TASK on r2SCAN geometries run on ZnSe (F-43m) with Li on 6.25% of the Zn sites (1.4×10²¹ cm⁻³), periodic array of neutral dopants, at the undoped r2SCAN lattice, no spin-orbit coupling (remark: not checked against measurements) finished: hole–dopant coupling strength (RMS matrix element × cell volume, Δk = 0.78 Å⁻¹, 0.21 eV from the VBM) = 30 eV Å³
HSE06 on r2SCAN geometries run on GaAs (space group F-43m) doped with Hg to 1.4×10²¹ cm⁻³ (6.25% substitution of Ga), periodic array of neutral dopants, at the undoped r2SCAN lattice, no spin-orbit coupling (remark: not checked against measurements) finished: hole–dopant coupling strength (RMS matrix element × cell volume, Δk = 0.78 Å⁻¹, 0.29 eV from the VBM) = 120 eV Å³
LAK on r2SCAN geometries run on ZnTe (F-43m) with Sb on 6.25% of the Te sites (1.1×10²¹ cm⁻³), periodic array of neutral dopants, at the undoped r2SCAN+rVV10 lattice, no spin-orbit coupling (remark: not checked against measurements) finished: hole–dopant coupling strength (RMS matrix element × cell volume, Δk = 0.73 Å⁻¹, 0.23 eV from the VBM) = 160 eV Å³
TASK on r2SCAN geometries run on heavily doped GaP (F-43m) with 3.12% substitution of Ga by Zn ([Zn] = 7.7×10²⁰ cm⁻³), periodic array of neutral dopants, at the undoped r2SCAN lattice, no spin-orbit coupling (remark: not checked against measurements) finished: hole–dopant coupling strength (RMS matrix element × cell volume, Δk = 0.58 Å⁻¹, 0.27 eV from the VBM) = 51 eV Å³
DFT (r2SCAN) run on AlSb (space group F-43m) doped with Cd to 1.1×10²¹ cm⁻³ (6.25% substitution of Al), periodic array of neutral dopants, at the undoped r2SCAN+rVV10 lattice, no spin-orbit coupling (remark: not checked against measurements) finished: hole–dopant coupling strength (RMS matrix element × cell volume, Δk = 0.72 Å⁻¹, 0.22 eV from the VBM) = 120 eV Å³
DFT (r2SCAN) run on bulk Ge (Fd-3m) containing Zn_Ge defects at a site fraction of 1.56% (6.8×10²⁰ cm⁻³), periodic array of neutral dopants, at the undoped r2SCAN lattice, no spin-orbit coupling, conduction band edge taken at L (remark: not checked against measurements) finished: hole–dopant coupling strength (RMS matrix element × cell volume, Δk = 0.55 Å⁻¹, 0.38 eV from the VBM) = 120 eV Å³
HSE06 on r2SCAN geometries run on BP (F-43m) with Ge on 3.12% of the P sites (1.3×10²¹ cm⁻³), periodic array of neutral dopants, at the undoped r2SCAN lattice, no spin-orbit coupling (remark: not checked against measurements) finished: hole–dopant coupling strength (RMS matrix element × cell volume, Δk = 0.69 Å⁻¹, 0.43 eV from the VBM) = 79 eV Å³